Computed values

Q: What does PET-OMAD-S+D3(BJ) (machine-learned potential) give for NaLiBe<sub>2</sub>As<sub>2</sub> (P-3m1, trigonal) (remark: without LO-TO splitting)?
A: The top optical phonon is 611 cm-1.

Task: estimate the PET-OMat-S (machine-learned potential) result for Ca<sub>2</sub>Pd<sub>6</sub>Sb<sub>3</sub> (P-62m, hexagonal).
Answer: energy of formation -0.61 eV/atom

Q: What does HSE12 give for the (100) face of Ti<sub>6</sub>CN<sub>2</sub>O<sub>3</sub> (C2/m, monoclinic) (12.8 Å thick layer)?
A: The work function is 1.94 eV.

Task: estimate the GGA-PBEsol result for the (001) face of Sc<sub>2</sub>InN (Cmcm, orthorhombic) (9.0 Å thick layer).
Answer: surface energy 1.13 J/m2

Task: estimate the r2SCAN+rVV10 result for Co<sub>2</sub>Fe (I4/mcm, tetragonal).
Answer: calculated band gap 0.00 eV

Q: What does HISS give for SrGeOSe<sub>2</sub> (P2<sub>1</sub>2<sub>1</sub>2<sub>1</sub>, orthorhombic)?
A: The calculated smallest direct gap is 3.990 eV and the hole mass (harmonic mean over directions) is 0.849 m_e.
In experiments on SrGeOSe2 (P212121), the band gap is 3.16 eV (orthorhombic).

Q: What does LMBJ give for Cd<sub>Cu</sub> in chalcopyrite CuGaSe<sub>2</sub> (I-42d, tetragonal) (Cd doping level: 25%)?
A: The calculated widest gap near the Fermi level is 0.653 eV and the calculated gap between filled and empty levels is 0.000 eV.
Measurements on undoped CuGaSe2 (chalcopyrite, I-42d) find a band gap of 1.65 eV (298 K).

Task: estimate the r2SCAN+D3(BJ)-ATM result for BaCaCuBiO5 (P4mm) (remark: doubtful).
Answer: density of states within about 0.4 eV of the Fermi level 0.197 states/eV per atom